DFT results

## LaPd2Ga (space group R-3m)
optB86b-vdW results
density of electronic states g(E) within roughly 0.2 eV on either side of the Fermi level: 0.518 states/eV per atom
mean magnitude of the group velocity on the Fermi surface: 5.539 10⁵ m/s